Simulation summary

ordered In<sub>0.25</sub>Ga<sub>0.75</sub>P<sub>0.5</sub>As<sub>0.5</sub> in Amm2 | DFT-r2SCAN | lattice parameter a 4.013 angstrom | b lattice parameter 8.009 angstrom | cell length c 11.37 angstrom
Cr4 Se8 Sn1 in F-43m | DFT-PBEsol | lattice parameter a 10.52 angstrom
Ag4Cu3Al in P3m1, Zn substituting for Al, 1 in 4 | DFT-r2SCAN | lattice parameter a 2.807 angstrom | cell length c 17.58 angstrom | doped-site bond distance d<sub>avg</sub>, averaged over the 12 nearest neighbours 2.799 angstrom | lattice volume change on a per-atom basis -0.301 %
V5 W4 in I4/mmm | DFT-r2SCAN | lattice parameter a 9.182 angstrom | cell length c 3.072 angstrom
As1 Fe2 Ni1 in I4/mmm | DFT-r2SCAN | lattice parameter a 3.529 angstrom | cell length c 7.814 angstrom | ρ 8.370 g/cm³ | average nearest-neighbor distance ⟨d<sub>NN</sub>⟩ 2.496 angstrom | shortest interatomic distance 2.496 angstrom
Ir1 Sn1 in P-3m1, Ge incorporated on the Sn sublattice (Ge<sub>Sn</sub>), substituted fraction x = 1/18 | DFT-r2SCAN | lattice parameter a 3.963 angstrom | cell length c 5.642 angstrom | doped-site bond distance d<sub>avg</sub>, averaged over the 6 nearest neighbours 2.522 angstrom | lattice volume change on a per-atom basis -1.186 %
Nb5Mo in P4/mmm | DFT-r2SCAN | lattice parameter a 3.259 angstrom | cell length c 9.909 angstrom | ρ 8.840 g/cm³ | average nearest-neighbor distance ⟨d<sub>NN</sub>⟩ 2.814 angstrom | shortest interatomic distance 2.792 angstrom
As3 Co3 Ni1 S5 in R3, Cr incorporated on the Co sublattice (Cr<sub>Co</sub>), substituted fraction x = 1/6 | DFT-r2SCAN | lattice parameter a 7.836 angstrom | cell length c 9.756 angstrom | doped-site bond distance d<sub>avg</sub>, averaged over the 6 nearest neighbours 2.306 angstrom | lattice volume change on a per-atom basis 0.276 %
C5 Cr2 Ti2 W1 in R-3m, Bi incorporated on the W sublattice (Bi<sub>W</sub>), substituted fraction x = 1/4 | DFT-r2SCAN | lattice parameter a 3.077 angstrom | cell length c 36.41 angstrom | doped-site bond distance d<sub>avg</sub>, averaged over the 6 nearest neighbours 2.299 angstrom | lattice volume change on a per-atom basis 3.205 %
V2GaC in P63/mmc, Br substituting for C, 1 in 8 | DFT-r2SCAN | lattice parameter a 2.958 angstrom | cell length c 13.10 angstrom | doped-site bond distance d<sub>avg</sub>, averaged over the 6 nearest neighbours 2.400 angstrom | lattice volume change on a per-atom basis 5.323 %
Al4 As7 In3 in Cm | DFT-r2SCAN | lattice parameter a 7.173 angstrom | b lattice parameter 4.141 angstrom | cell length c 23.84 angstrom
cubic zinc peroxide, Mg incorporated on the Zn sublattice (Mg<sub>Zn</sub>), 25% Mg-doped | DFT-HSE06 | lattice parameter a 4.873 angstrom | doped-site bond distance d<sub>avg</sub>, averaged over the 6 nearest neighbours 2.089 angstrom | lattice volume change on a per-atom basis -0.728 %
Cd3 S1 Se1 Te1 in Cc, Bi incorporated on the Te sublattice (Bi<sub>Te</sub>), substituted fraction x = 1/6 | DFT-r2SCAN | lattice parameter a 13.18 angstrom | b lattice parameter 7.601 angstrom | cell length c 8.265 angstrom | doped-site bond distance d<sub>avg</sub>, averaged over the 4 nearest neighbours 2.855 angstrom | lattice volume change on a per-atom basis 0.378 %
Cr7 V1 in I4/mmm | DFT-r2SCAN | lattice parameter a 4.021 angstrom | cell length c 11.40 angstrom | ρ 7.476 g/cm³ | average nearest-neighbor distance ⟨d<sub>NN</sub>⟩ 2.458 angstrom | shortest interatomic distance 2.453 angstrom
Ag4 Ca5 Pd1 in P4/mmm | DFT-r2SCAN | lattice parameter a 3.639 angstrom | cell length c 18.30 angstrom | ρ 5.057 g/cm³ | average nearest-neighbor distance ⟨d<sub>NN</sub>⟩ 3.145 angstrom | shortest interatomic distance 3.070 angstrom
Ba2 Nb5 O9 in P4/mmm, Pb incorporated on the Nb sublattice (Pb<sub>Nb</sub>) (5-fold site), substituted fraction x = 1/10 | DFT-r2SCAN | lattice parameter a 4.262 angstrom | cell length c 12.42 angstrom | doped-site bond distance d<sub>avg</sub>, averaged over the 5 nearest neighbours 2.335 angstrom | lattice volume change on a per-atom basis 5.479 %
Ge1 Y1 Zn1 in P6<sub>3</sub>/mmc | DFT-r2SCAN | lattice parameter a 4.190 angstrom | cell length c 15.89 angstrom
Cs2NaErF6 in I4/mmm | DFT-PBEsol (remark: not the ground state) | lattice parameter a 6.361 angstrom | cell length c 8.988 angstrom
Bi2 Pt1 Sc6 in P31m | DFT-r2SCAN | lattice parameter a 7.841 angstrom | cell length c 3.949 angstrom
Au4 Mg2 Sn1 in C2/m | DFT-r2SCAN | lattice parameter a 8.565 angstrom | b lattice parameter 4.452 angstrom | cell length c 14.12 angstrom
F6 In2 Zr1 in C2/m, O incorporated on the F sublattice (O<sub>F</sub>) (site 1 of 2), substituted fraction x = 1/18 | DFT-PBEsol | lattice parameter a 7.051 angstrom | b lattice parameter 7.556 angstrom | cell length c 6.471 angstrom | d<sub>avg</sub> (doped site to nearest atom) 1.962 angstrom | lattice volume change on a per-atom basis -4.319 %
AuInSn in P63mc, Li substituting for Au, 1 in 8 | DFT-r2SCAN | lattice parameter a 4.533 angstrom | cell length c 8.184 angstrom | doped-site bond distance d<sub>avg</sub>, averaged over the 7 nearest neighbours 2.989 angstrom | lattice volume change on a per-atom basis -0.217 %
Au1 Mg2 Zn3 in R-3m, Pb incorporated on the Mg sublattice (Pb<sub>Mg</sub>), 12.5% Pb-doped | DFT-r2SCAN | lattice parameter a 5.216 angstrom | cell length c 13.02 angstrom | doped-site bond distance d<sub>avg</sub>, averaged over the 16 nearest neighbours 3.189 angstrom | lattice volume change on a per-atom basis 3.045 %
Al3 Co1 Ir1 Ni1 in P3m1 | DFT-PBEsol | lattice parameter a 4.104 angstrom | cell length c 5.042 angstrom
Au3Sn2Ge2 in C2/m | DFT-PBEsol | lattice parameter a 11.69 angstrom | b lattice parameter 4.043 angstrom | cell length c 7.116 angstrom | ρ 10.96 g/cm³ | average nearest-neighbor distance ⟨d<sub>NN</sub>⟩ 2.634 angstrom | lattice angle β of the conventional cell 118.7 degrees
Mo3 Se8 Ta1 in Pm | r²SCAN+rVV10 | lattice parameter a 6.709 angstrom | b lattice parameter 3.353 angstrom | cell length c 11.61 angstrom | ρ 7.304 g/cm³ | average nearest-neighbor distance ⟨d<sub>NN</sub>⟩ 2.535 angstrom | lattice angle β of the conventional cell 106.7 degrees
Ta2AgCuAl2 in Pm, Nb substituting for Ta (next to 2 Ag, 7 Al, 3 Cu and 4 Ta), 1 in 12 | DFT-r2SCAN | lattice parameter a 5.046 angstrom | b lattice parameter 8.211 angstrom | cell length c 5.104 angstrom | doped-site bond distance d<sub>avg</sub>, averaged over the 16 nearest neighbours 3.003 angstrom | lattice volume change on a per-atom basis 0.109 %
As1 Ga1 In1 N1 in P3m1 | DFT-r2SCAN | lattice parameter a 3.764 angstrom | cell length c 6.177 angstrom
rhombohedral bismuth selenide in R-3m, Na incorporated on the Bi sublattice (Na<sub>Bi</sub>), substituted fraction x = 1/14 | r²SCAN+rVV10 | lattice parameter a 4.127 angstrom | cell length c 28.98 angstrom | doped-site bond distance d<sub>avg</sub>, averaged over the 6 nearest neighbours 2.987 angstrom | lattice volume change on a per-atom basis -1.863 %
famatinite Cu<sub>3</sub>SbS<sub>4</sub> in I-42m, Na incorporated on the Cu sublattice (Na<sub>Cu</sub>) (site 1 of 2), substituted fraction x = 1/12 | DFT-r2SCAN | lattice parameter a 5.448 angstrom | cell length c 10.71 angstrom | doped-site bond distance d<sub>avg</sub>, averaged over the 4 nearest neighbours 2.587 angstrom | lattice volume change on a per-atom basis 2.664 %
In1 O4 W1 in P2<sub>1</sub>/c, N incorporated on the O sublattice (N<sub>O</sub>) (2-fold site), substituted fraction x = 1/16 | DFT-r2SCAN | lattice parameter a 5.687 angstrom | b lattice parameter 4.788 angstrom | cell length c 5.694 angstrom | doped-site bond distance d<sub>avg</sub>, averaged over the 2 nearest neighbours 1.907 angstrom | lattice volume change on a per-atom basis -0.039 %
F6 Hg1 Na1 Rb2 in I4/m, Cs incorporated on the Rb sublattice (Cs<sub>Rb</sub>), 25% Cs-doped | DFT-PBEsol | lattice parameter a 6.241 angstrom | cell length c 8.861 angstrom | doped-site bond distance d<sub>avg</sub>, averaged over the 12 nearest neighbours 3.158 angstrom | lattice volume change on a per-atom basis 1.568 %